First-principles data

| compound | space group | method | result | lab value |
|---|---|---|---|---|
| AgMgPO4 | Cmcm | r²SCAN | mass density 4.80 g/cm^3; E_hull (compound itself excluded from the hull) 55 meV per atom; cohesive energy per atom 4.95 eV atom⁻¹ | - |
| HfSrP2 | R-3m | r²SCAN | mass density 6.00 g/cm^3; E_hull (compound itself excluded from the hull) -55 meV per atom; cohesive energy per atom 5.16 eV atom⁻¹; DOS at EF 0.09 per eV per atom | - |
| ferberite (WFeO4) | - | r²SCAN+U | mass density 7.46 g/cm^3; E_hull (compound itself excluded from the hull) -78 meV per atom | density 7.5 g/cm³ |
| Al3TcZr2 | P6_3/mmc | r²SCAN | mass density 5.75 g/cm^3; E_hull (compound itself excluded from the hull) -21 meV per atom; cohesive energy per atom 5.34 eV atom⁻¹; DOS at EF 0.53 per eV per atom | - |
| NiThSi | I4_1md | r²SCAN | mass density 9.09 g/cm^3; E_hull (compound itself excluded from the hull) -36 meV per atom; cohesive energy per atom 5.92 eV atom⁻¹; DOS at EF 0.76 per eV per atom | - |
| BeMgSi2P4 | I-4 | LAK | mass density 2.34 g/cm^3; E_hull (compound itself excluded from the hull) 52 meV per atom | - |
| SnIn2ZnP4 | I-42m | r²SCAN+rVV10 | mass density 4.67 g/cm^3; E_hull (compound itself excluded from the hull) 8 meV per atom; cohesive energy per atom 3.38 eV atom⁻¹ | - |
| Ag3K3Sb2 | R-3m | r²SCAN+rVV10 | mass density 4.72 g/cm^3; E_hull (compound itself excluded from the hull) -15 meV per atom; cohesive energy per atom 2.63 eV atom⁻¹ | - |
| CaNa2O2 | P-3m1 | r²SCAN | mass density 2.89 g/cm^3; E_hull (compound itself excluded from the hull) 61 meV per atom; cohesive energy per atom 4.02 eV atom⁻¹ | - |
| SiSe | Cmc2_1 | r²SCAN+rVV10 | mass density 3.64 g/cm^3; E_hull (compound itself excluded from the hull) 47 meV per atom; cohesive energy per atom 4.09 eV atom⁻¹ | - |
| Al6AuSr | P4/mmm | OFR2 | mass density 4.59 g/cm^3; DOS at EF 0.23 per eV per atom | - |
| Co5Th | P6/mmm | r²SCAN | mass density 10.31 g/cm^3; cohesive energy per atom 4.96 eV atom⁻¹; DOS at EF 0.916 per eV per atom | - |
| CaAl4Si2O10(OH)2 | Cc | r²SCAN | mass density 3.08 g/cm^3; E_hull (compound itself excluded from the hull) -1 meV per atom; cohesive energy per atom 6.04 eV atom⁻¹ | density 3.1 g/cm³ (margarite, printed as specific gravity) |
| Ru3CaO12 | Cc | r²SCAN | mass density 2.97 g/cm^3; E_hull (compound itself excluded from the hull) 132 meV per atom; cohesive energy per atom 4.47 eV atom⁻¹; DOS at EF 0.52 per eV per atom | - |
| Pd7Mn | Fm-3m | r²SCAN | mass density 11.13 g/cm^3; E_hull (compound itself excluded from the hull) -1 meV per atom; cohesive energy per atom 4.19 eV atom⁻¹; DOS at EF 1.10 per eV per atom | - |
| TaSc3N4 | Pm-3m | r²SCAN | mass density 7.04 g/cm^3; cohesive energy per atom 6.87 eV atom⁻¹; DOS at EF 0.195 per eV per atom | - |